Simulation summary

* NaBiS2 (P4/mmm): GGA-PBEsol (remark: doubtful: it includes the strain energy of another functional's geometry) energy relative to the Fdd2 order 68.28 meV/atom